Simulation summary

compound	space group	case	method	remark	result
hexagonal La2O3	P-3m1	Hf on La's site next to N on O's site, charge +1, spin 1/2, on the O site with 6 La at a mean 2.73 Å, about C1 symmetry, nucleus: La with 7 O at 2.35 to 2.85 Å, 4.83 Å from the atom with the most spin	HSE06	this charge is never the stable one	net spin on the atom (in its Voronoi cell) 0.002 electrons; net p spin on the atom (in its PAW sphere) 0.001 electrons
CH3CCH* → CH2CCH* + H* on the Si/Ti-terminated C54-TiSi2(131) surface (lattice parameters a < b < c)	-	-	harmonic transition-state theory on r2SCAN+rVV10//rev-vdW-DF2	the same calculation in rev-vdW-DF2 missed its lab check on barriers	log10 of the forward rate constant in s⁻¹ (200 °C) 6.1; log10 of the forward rate constant in s⁻¹ (300 °C) 7.2; log10 of the forward rate constant in s⁻¹ (400 °C) 8.0; log10 of the backward rate constant in s⁻¹ (300 °C, per site at unit coverages) 7.8; log10 of the reaction probability per collision from the gas (300 °C) 0.0
N on O's site with added H near the interface of amorphous HfO2 on amorphous InGa3Zn2O8	-	0.6 Å into the amorphous InGa3Zn2O8 from interface 1	TASK	one site in one model; a metastable level in HSE06; the glass itself may hold the carrier; the passivant doesn't stay bonded at the defect; includes a wider rearrangement of the stack; the same calculation in HSE06 missed its lab check	transition level above valence band of amorphous InGa3Zn2O8 (+4/+3) 2.25 eV; transition level above valence band of amorphous InGa3Zn2O8 (+3/+2) 1.79 eV; transition level above valence band of amorphous InGa3Zn2O8 (+2/+1) 1.93 eV
InAs (F-43m) with 6.25% of the As atoms replaced by Sn (1.1×10²¹ cm⁻³)	-	periodic array of neutral dopants, at the undoped r2SCAN+rVV10 lattice, no spin-orbit coupling	LAK on r2SCAN geometries	not checked against measurements; the band is ill-defined at some k-points	spectral weight kept by the unfolded band (at the Fermi surface) 59 %; share of the band on Sn (at the Fermi surface) 20 %; share of the band on the replaced atom before doping (at the Fermi surface) 4.5 %
Ge–Ge bond-breaking reaction between water and GeH(GeH3)(OH)-GeH3 (a cluster representing germanium) under aqueous conditions with NH3 as the assisting species	-	3 further explicit waters, etchant at 1 mol/L, associative path	LC-ωPBE-D3(BJ)/SMD//B3LYP-D4	this method missed its lab check	Gibbs energy of the reactant complex relative to the separated reactants (25 °C) 17.2 kJ/mol; Gibbs energy of the first intermediate relative to the separated reactants (adduct, 25 °C) 57.1 kJ/mol; Gibbs energy of the second transition state relative to the separated reactants (Ge-Ge breaks, 25 °C) 115.6 kJ/mol; Gibbs energy of the second intermediate relative to the separated reactants (with the bond broken and a new group on the center, 25 °C) 98.1 kJ/mol; Gibbs energy of the third transition state relative to the separated reactants (H transfer, 25 °C) 118.1 kJ/mol; Gibbs energy of the product complex relative to the separated reactants (25 °C) 13.0 kJ/mol
pristine β-Ga2O3(010)	-	O atom (bonded to H and C; donating an H bond to O) of intact adsorbed acetic acid, coverage 0.73 per nm²	HSE06 ΔSCF on r2SCAN+rVV10 geometries	not checked against measurements; the surface is metastable, as it has a lower form; at best metastable, as a reacted form is lower; a bond of the surface opens	core-level O 1s binding-energy shift (relative to O bonded to H and C in gaseous AcOH) -2.66 eV
amorphous In-Ga-Zn oxide (In:Ga:Zn = 5:1:6)	-	O atom (neighbours Zn at 1.94 Å (which has 3 O), Zn at 1.97 Å (4 O), Zn at 1.99 Å (3 O), Zn at 2.03 Å (4 O); 2.61 Å from the defect) at an O vacancy (charge 0; the missing O was bonded to 2 In and 2 Zn; nearest metals In at 1.7 Å, Zn at 1.7 Å, In at 2.4 Å, Zn at 2.7 Å and Zn at 3.1 Å)	HSE06 ΔSCF on r2SCAN geometries	not checked against measurements; a learned potential made the glass	core-level O 1s binding-energy shift (relative to its element's mean in the defect-free film) 0.36 eV
In2O3(001) (bixbyite, Ia-3) with an amorphous Al2O3 overlayer	-	In atom (bonded to 4 O at 2.15 to 2.27 Å and 1 In at 2.82 Å; 2.2 Å from the defect's centre; 1.3 Å into the bixbyite In2O3 from the interface) at an O vacancy (charge 0; 0.1 Å into the amorphous Al2O3 from the interface) in a stack	r2SCAN ΔSCF on HSE06 geometries	atoms' shifts narrowly missed their lab check; one small model of the interface; includes a wider rearrangement of the stack	core-level In 3d binding-energy shift (relative to the mean line inside the bixbyite In2O3 without the defect) -0.08 eV
monoclinic HfO2	P2_1/c, No. 14	niobium replacing hafnium next to a hydrogen interstitial, charge 0, atom: Nb with 1 H at 1.70 Å and 7 O at 1.96 to 2.29 Å, part of the defect	HSE06 ΔSCF on r2SCAN geometries	such values missed their lab check, which had only other elements	core-level Nb 3d binding-energy shift (relative to Nb on Hf's site at charge +1) -1.47 eV
m-O2Zr	-	lanthanum replacing zirconium next to tantalum replacing zirconium, charge +1, spin 1/2, about C1 symmetry, nucleus: Zr with 7 O at 2.03 to 2.27 Å, 2.27 Å from the atom with the most spin	r2SCAN on HSE06 geometries	a lower, rearranged state exists	net spin on the atom (in its Voronoi cell) -0.005 electrons
amorphous In-Ga-Zn oxide (In:Ga:Zn = 3:1:1)	-	In atom (bonded to 5 O; 3.69 Å from the defect) at an O vacancy (charge +2; the missing O was bonded to 1 In and 2 Ga; nearest metals Ga at 2.1 Å, Ga at 2.2 Å, In at 2.8 Å, In at 3.4 Å and In at 3.5 Å)	LAK on r2SCAN geometries	such values missed their lab check, which had only other elements; a learned potential made the glass	quadrupole coupling C_Q of ¹¹⁵In -163 MHz
m-HfO2(001) on a-SiO2	-	Hf atom (bonded to 5 O at 1.94 to 2.35 Å; 1.9 Å from the defect's centre; 1.3 Å into the monoclinic HfO2 from the interface) at an O vacancy (charge -1; spin moment 1 μB; 2.5 Å into the monoclinic HfO2 from the interface) in a stack	PBEsol ΔSCF on HSE06 geometries	atoms' shifts narrowly missed their lab check; one small model of the interface; the frozen core made Hf's shifts 21% too large in test molecules	initial-state part of the Hf 4f shift (relative to the mean line inside the monoclinic HfO2 without the defect) -0.98 eV; final-state (screening) part of the Hf 4f shift (relative to the mean line inside the monoclinic HfO2 without the defect) -0.59 eV
indium zinc oxide (amorphous, 5 In per 1 Zn)	-	In atom (with a share of the trapped electrons; neighbours O at 2.06, 2.15, 2.18 and 2.27 Å; nearest metal In at 2.82 Å; 2.25 Å from the defect) at an O vacancy holding one H (charge -1; as H on metal; the missing O was bonded to 3 In; nearest metals In at 1.7 Å, In at 2.0 Å, In at 2.3 Å, In at 2.9 Å and Zn at 3.4 Å)	r2SCAN	not checked against measurements; a learned potential made the glass; the structure isn't a minimum in HSE06; it may ionize in a larger cell; metals trap two of the electrons, and in HSE06 such forms are almost never as stable as charge +1; without the cell's charged background, about 0.2 eV higher per unit of positive charge; with the core hole its sign may differ	initial-state In 1s binding-energy shift (relative to its element's mean in the defect-free film) 0.08 eV; initial-state In 1s binding-energy shift (relative to the same atom without the defect) 0.46 eV
bare tetragonal SrTiO3(001), SrO-ended	-	ordered monolayer of the phosphonic acid C4H11O3P (R-PO(OH)2 → RPO3H* + H*, R = butyl, H* on a surface anion), 2.2 molecules per nm², 2 per cell	rev-vdW-DF2	protons moved, so the layer isn't quite the equation's product; includes a rearrangement of the surface	number of gauche bonds in the tails 0 per cell; mean number of bonds to the surface 5 per molecule; mean bond length from the molecule's O to the surface's Sr 2.62 Å
α-cristobalite SiO2(101) with 4.9 single silanols per nm²	-	band of the Si-O stretch of OH bonded to Hf and Si (one mode per cell) at the reacting site after the step Hf-O-H* + Hf(NMe2)4 → Hf-O-Hf(NMe2)3* + HNMe2 (earlier: HfCl4 binds at O-H and loses Cl as HCl, then H2O replaces the grafted group's Cl with OH, releasing HCl (three times)), 1.6 nm² cell	rev-vdW-DF2	such values missed their lab check in r2SCAN+rVV10; the product may have lower forms	harmonic wavenumber 828 cm-1
a-InGaZnO (In:Ga:Zn = 1:3:2)	-	Ga atom (with a share of the trapped electrons; neighbours O at 1.92, 1.93 and 1.94 Å; nearest metal Zn at 2.56 Å; 1.55 Å from the defect) at an O vacancy (charge 0; the missing O was bonded to 2 Ga and 2 Zn; nearest metals Zn at 1.5 Å, Ga at 1.5 Å, Zn at 2.3 Å, Ga at 2.3 Å and Ga at 3.5 Å)	HSE06 ΔSCF on r2SCAN geometries	not checked against measurements; a learned potential made the glass	core-level Ga 2p binding-energy shift (relative to its element's mean in the defect-free film) -0.60 eV
amorphous In-Ga-Zn oxide (In:Ga:Zn = 2:1:3)	-	interstitial H (charge -1; with two electrons trapped on metals)	r2SCAN	not checked against measurements; a learned potential made the glass; without the cell's charged background, about 0.2 eV higher per unit of positive charge; with the core hole its sign may differ; most sites may ionize in a larger cell; some sites aren't minima in HSE06; most sites include a lasting rearrangement of the glass; most sites are probably less stable than at charge +1	initial-state O 1s binding-energy shift (averaged over the O other than a hydroxyl's within 4 Å of the defect, relative to the same atoms without it, mean over 29 sites) -0.07 eV; initial-state O 1s binding-energy shift (averaged over the O other than a hydroxyl's within 4 Å of the defect, relative to the same atoms without it, lowest of 29 sites) -0.22 eV; initial-state O 1s binding-energy shift (averaged over the O other than a hydroxyl's within 4 Å of the defect, relative to the same atoms without it, highest of 29 sites) 0.14 eV
cubic rocksalt (B1) AlN with magnesium and tungsten substituting 6.25% and 2.08% of the cations, respectively	-	stress-free, one quasi-random Al44Mg3WN48 cell	PBEsol	the same calculation in HSE06 missed its lab check	computed band gap (counting any defect levels) 1.31 eV
indium gallium oxide (amorphous, 1 In per 1 Ga)	-	Ga atom (with a share of the trapped electrons; neighbours O at 1.88, 1.95 and 1.99 Å; nearest metal Ga at 2.55 Å; 1.69 Å from the defect) at an O vacancy (charge 0; the missing O was bonded to 1 In and 2 Ga; nearest metals Ga at 1.5 Å, Ga at 1.7 Å, In at 2.3 Å, In at 3.5 Å and In at 3.6 Å)	r2SCAN	such values missed their lab check; a learned potential made the glass	quadrupole coupling C_Q of ⁷¹Ga -19.1 MHz; field-gradient asymmetry η 0.24
cubic O3Y2	-	zinc replacing yttrium, charge +2, spin 3/2, on the Y site with 6 O at a mean 2.28 Å, about C3 symmetry, nucleus: O with 4 Y at 2.26 to 2.31 Å, 2.82 Å from the atom with the most spin, mean of 3 alike	HSE06	a lower, rearranged state exists; the ground state is unsure	isotropic ¹⁷O hyperfine coupling a -1.09 MHz; axial ¹⁷O hyperfine coupling b (A∥ = a + 2b) -1.68 MHz; quadrupole coupling eQVzz/h of ¹⁷O -0.77 MHz; field-gradient asymmetry η 0.35; net spin on the atom (in its Voronoi cell) 0.027 electrons; net s spin on the atom (in its PAW sphere) 0.001 electrons
amorphous Ga-Zn oxide (Ga:Zn = 1:1)	-	Zn atom (bonded to 4 O; 3.12 Å from the defect) at an O vacancy holding one H (charge -1; as H on metal; the missing O was bonded to 2 Ga and 2 Zn; nearest metals Ga at 1.1 Å, Ga at 1.7 Å, Zn at 2.3 Å, Zn at 2.4 Å and Zn at 3.5 Å)	r2SCAN	not checked against measurements; a learned potential made the glass; metals trap two of the electrons; without the cell's charged background, about 0.2 eV higher per unit of positive charge; with the core hole its sign may differ	initial-state Zn 1s binding-energy shift (relative to its element's mean in the defect-free film) -0.07 eV; initial-state Zn 1s binding-energy shift (relative to the same atom without the defect) 0.26 eV
Ru	P6_3/mmc, No. 194	free-standing (10-10) slab, 1.17 nm thick,, 10 atomic layers, both faces Ru-terminated and cut 0.78 Å above the next layer, with 8.7 H atoms/nm² adsorbed in an ordered layer on the top face	r2SCAN	this method missed its lab check on elements' work functions; magnetic here, unlike the bulk, perhaps spuriously	work function (mean of the top and bottom faces) 4.98 eV
reaction IrCl(CO)3* → IrCl(CO)2* + CO* on Si-terminated IrSi(011) (axes b < a < c) precovered with 7.6 CH3 per nm²	-	1.57 nm² cell	harmonic transition-state theory on rev-vdW-DF2	this method missed its lab check on clean surfaces' barriers; the layer rearranges into a higher form than its reference, and a lower one may exist; any barrier to entering the layer is left out; may be too fast, as any rise to the separated fragments isn't counted	log10 of the reaction probability per collision from the gas (300 °C, if the layer doesn't block it) -9.1
h-BN	P6_3/mmc, No. 194	magnesium replacing boron next to oxygen replacing nitrogen, at the measured lattice, charge -1, spin 1/2, about Cs symmetry, nucleus: N with 3 B at 1.43 to 1.45 Å, 4.11 Å from the atom with the most spin, mean of 2 alike	DD-PBE0 on HSE06 geometries	-	isotropic ¹⁴N hyperfine coupling a 0.66 MHz; axial ¹⁴N hyperfine coupling b (A∥ = a + 2b) 0.13 MHz; quadrupole coupling eQVzz/h of ¹⁴N 0.21 MHz; net spin on the atom (in its Voronoi cell) 0.002 electrons
Pbcn-HfO2 containing 3.12 at.% La (cation basis) and 1.56 at.% H (anion basis)	-	stress-free, one quasi-random Hf31LaO63H cell	r2SCAN	not checked against measurements	shortest edge of the pseudocubic cell 4.930 Å; middle edge of the pseudocubic cell 5.231 Å; longest edge of the pseudocubic cell 5.738 Å
MoN	Pnma, No. 62	phosphorus trapped by the nitrogen vacancy, P next to 6 Mo and 6 N	r2SCAN	-	vibrational energy ħω of P in the fixed host (lowest of three modes) 54 meV; vibrational energy ħω of P in the fixed host (middle of three modes) 59 meV; vibrational energy ħω of P in the fixed host (highest of three modes) 63 meV
the transition state of the gas-phase protolysis TaFI4 + HF → TaF2I3 + HI	-	singlet path	ωB97X-D3(BJ)	-	Ta-I distance (breaking bond) 2.94 Å; Ta-I Mayer bond order (breaking bond) 0.55; H-F distance (breaking bond) 1.27 Å; H-F Mayer bond order (breaking bond) 0.30; Ta-F distance (forming bond) 2.07 Å; Ta-F Mayer bond order (forming bond) 0.59
ML WSe2	-	one impact of a neutral 25 eV Ar atom, incident along the normal, on a line that passes 0.51 Å from Se at the top and 1.48 Å from W 1.7 Å below the top, slab at 0 K, depths below the host's highest atom, negative above it	r2SCAN molecular dynamics	one trajectory, not a mean	kinetic energy of the slab (at 42.4 fs) 8.04 eV; kinetic energy of the slab (at 54.7 fs) 7.52 eV; kinetic energy of the slab (at 66.8 fs) 11.07 eV; kinetic energy of the slab (at 78.3 fs) 11.38 eV; kinetic energy of the slab (at 89.5 fs) 10.01 eV; kinetic energy of the slab (at 100.7 fs) 8.13 eV
Ir6 on F-terminated α-Al2O3(0001) (bridging F density 15.3 nm⁻²)	-	unreacted with the surface	HSE06+D3(BJ)//r2SCAN+rVV10	the same calculation in r2SCAN+rVV10 missed its lab check; the flat form isn't level	energy of the heaped or upright form less the flat-lying form -0.56 eV
clean Ag(111) surface	-	surface Ag atom (bonded to 9 Ag, and to Ti of the adsorbate; 0.1 Å below the adsorbate-free surface's top heavy atom) beside the adsorbed product of the step TiCl4 → TiCl3* + Cl*, coverage 0.87 per nm²	PBEsol ΔSCF on r2SCAN+rVV10 geometries	its lab check passed, but had no case like this; the product may have lower forms	core-level Ag 3d5/2 binding energy (from the Fermi level, calibrated to one measured line) 368.40 eV; core-level Ag 3d5/2 binding-energy shift (relative to the substrate's own line) 0.09 eV
cleavage of a bond to Cl in SiCl2N(C(CH3)(NCH3))(CH3)* forming SiClN(C(CH3)(NCH3))(CH3)* and Cl* on CoSi2(110) terminated by a mixed Co/Si layer	-	-	r2SCAN+rVV10//rev-vdW-DF2	not checked against measurements	reaction energy (each species adsorbed separately) 0.14 eV
Si at the Σ11 (113) symmetric tilt grain boundary about [1-10] in bcc W	-	one solute atom per 1.00 nm²	r2SCAN	this method missed its lab check	segregation energy from a substitutional site in bulk W (negative if bound) (most stable site) -1.91 eV